DFT results

scalar-relativistic ωB97M-V predicts that a neutral Ti atom interacting with a neutral Kr atom in vacuum (lowest-energy state found, with respect to the isolated atoms) (remark: not checked against measurements) has a pair interaction energy at an interatomic distance of 0.25 Å of 8475.6 eV, a pair interaction energy at an interatomic distance of 0.3 Å of 5551.7 eV, a pair interaction energy at an interatomic distance of 0.35 Å of 3859.7 eV, a pair interaction energy at an interatomic distance of 0.4 Å of 2669.0 eV, a pair interaction energy at an interatomic distance of 0.45 Å of 1875.6 eV and a pair interaction energy at an interatomic distance of 0.5 Å of 1361.4 eV.
rev-vdW-DF2//r²SCAN+rVV10 predicts that (benzene)(1,3-cyclohexadiene)ruthenium adsorbed on a full inhibitor layer of acetylacetone (enol) (bound by Hacac → C5H7O2* + ½ H2; 3.4 per nm²) on bare TiN(100) (1.78 nm² cell) (remark: not checked against measurements; its electronic state is in doubt) has a non-dissociative adsorption energy (negative if bound) of -0.53 eV.
scalar-relativistic r²SCAN gives an isolated pair of neutral Sn and I atoms (lowest electronic state found, classical scattering by the repulsive part of the potential, by centre-of-mass energy) (remark: not checked against measurements) a σ_m at 100 eV of 5.82 Å², a σ_m at 300 eV of 3.73 Å², a σ_m at 1000 eV of 2.12 Å² and a σ_m at 3000 eV of 1.13 Å².
rev-vdW-DF2 predicts that the reaction CH2C(C)C(C)CHO* → CH2C(C)C(C)CO* + H* on Ru(0001) (remark: this method missed its lab check) has a barrier height from the adsorbed reactant to the transition state of 0.79 eV.
r2SCAN gives a suspended (010)-oriented film, 1.84 nm in thickness, of NiSi in Pnma, No. 62 (slab of 11 atomic layers, ordered H adlayer (3.5 atoms/nm²) on the top surface, 300 K, transport along [100]) (remark: not checked against measurements) a ballistic conductance per unit width G/W of 12.0 G₀/nm, an area-specific ballistic conductance G_bal/A of 0.505 ×10¹⁵ S/m², an area-normalized ballistic conductance relative to bulk of 0.780, a CRTA conductivity divided by the bulk value at identical τ of 0.572 and a ballistic conductance relative to the clean film along the same crystal direction of 0.828.
HSE06 predicts that substitutional defect H_S in an unsupported 2H-MoS2 sheet one monolayer thick (remark: not checked against measurements) has a neutral formation energy from H2 gas and α-S of 2.54 eV.
HSE06 + one-dimensional multiphonon theory predicts that a nickel interstitial defect (Ni(i)) in wurtzite GaN in P63mc, No. 186 (spin-polarized, total moment 2 μB at charge state +2 and 1 μB at charge state +1) (remark: depends on where the coupling is taken; such values missed their lab check badly, and real capture can be far faster) has a σ_p (direct multiphonon, 300 K, q = +1) of 1.6e-16 cm², a σ_p (direct multiphonon, 150 K, q = +1) of 2.5e-17 cm², a σ_p (direct multiphonon, 450 K, q = +1) of 3.6e-16 cm², a C_p (300 K, direct multiphonon capture, defect charge q = +1 before capture) of 1.6e-09 cm³/s and an activation energy of the hole capture cross section near 300 K for charge state +1 of 0.06 eV.
optB88-vdW on rev-vdW-DF2 geometries gives an ordered monolayer of the alkyne C14H26 (R-C≡CH → RCC* + ½ H2, R = dodecyl) on bare W(110) substrate (Γ = 3.54 molecules nm⁻², 1/cell) (remark: this kind of calculation missed its lab check; such changes were mostly too negative; noisy by about 0.05 eV) a work function change upon coating of -0.98 eV.
HSE06 ΔSCF on r²SCAN+rVV10 geometries gives a surface Si atom (bonded to 3 N and Cl; 1.8 Å below the surface's top heavy atom; one of 9 alike) of β-Si3N4(0001) with 6.0 Cl and 6.0 NH per nm² (remark: its lab check passed, but had no case like this) an E_B(Si 2p3/2) (E_vac = 0, calibrated to one experimental line) of 107.39 eV and a ΔBE(Si 2p3/2) vs. the substrate peak of 0.45 eV.
HSE06 on r²SCAN geometries gives an O atom (bonded to 4 In; 2.66 Å from the defect) at an O vacancy holding one H (charge -1; as H on metal; the missing O was bonded to 3 In; nearest metals In at 1.8 Å, In at 2.0 Å, In at 2.5 Å, Zn at 2.6 Å and In at 3.6 Å) in amorphous In-Ga-Zn oxide (In:Ga:Zn = 3:1:1) (remark: such values missed their lab check; a learned potential made the glass; metals trap two of the electrons, and in HSE06 such forms are almost never as stable as charge +1) a ¹⁷O quadrupolar coupling constant C_Q of -2.19 MHz.
r²SCAN+rVV10 gives TiCl4 adsorbed on chlorinated α-Al2O3(0001), with 5.1 terminal Cl and 5.1 bridging OH per nm² (undissociated, 0.73 molecules/nm²) a closest nonbonded Cl···Cl contact between adsorbate and surface of 3.71 Å and a largest change in Ti-Cl bond length on adsorption of 0.001 Å.
r2SCAN predicts that an interstitial Ir impurity in hydrogenated silicon nitride dielectric (amorphous SiN:H, [H] = 20 at.%) (charge state +2, E_F at midgap, averaged over the lowest-energy site of each cell) (remark: not checked against measurements; the glass is a bond-switching model; charge or spin leaves the guest in some cells; the glass settled further in some cells) has a solution energy relative to bulk Ir of 4.26 eV and a solution energy (atomic Ir reference) of -2.84 eV.
transition-state theory on rev-vdW-DF2//r²SCAN+rVV10 gives H2 adsorbed on a full inhibitor layer of (diethylamino)trimethylsilane (bound by SiMe3(NEt2) + H* → SiC3H9* + C4H11N; 0.7 per nm²) on methylated amorphous SiO2 (a model of SiOCH), with 2.8 Si-CH3 and 1.4 OH per nm² (1.45 nm² cell, gas at 10 Pa) (remark: r2SCAN+rVV10 missed its lab check on layers' densities and losses; one patch of a glass that a learned potential made; the slab may have a lower form) a log10 θ_eq of the intact molecule at 250 °C, neglecting reactions of -7.7.
r2SCAN predicts that AlN with dual cation substitution by Zn (8.33%) and Si (8.33%) in the layered-hexagonal (h-BN-type) phase, layers held planar (epitaxially strained to the (0001) plane of the wurtzite phase at -2% biaxial strain, single Al40Zn4Si4N48 SQS) (remark: not checked against measurements) has a unit-cell edge length a of 3.043 Å and a c-axis lattice constant of 4.683 Å.
PBEsol predicts that NaCl-type GaN with 4.17% Ca and 4.17% Hf substitution on the cation sublattice (cell and ions relaxed to zero stress, single Ga44Ca2Hf2N48 SQS cell) (remark: the same calculation in r2SCAN+rVV10 missed its lab check) has an energy relative to the wurtzite-type (B4) structure of 704.0 meV per formula unit.
r2SCAN gives a dangling bond on an N atom bonded to two Si, near Si3N4/polar-Al0.25Ga0.75N interfaces (3.4 Å into the amorphous Si3N4 from interface 2, the N face, (000-1), of Al0.25Ga0.75N against Si3N4, Fermi level at the VBM of Al0.25Ga0.75N, against H2 molecules) (remark: one site in one model; not checked against measurements) an E^f (q = 0), H-passivated site as reference of 1.93 eV and an E^f (q = -1), H-passivated site as reference of 3.45 eV.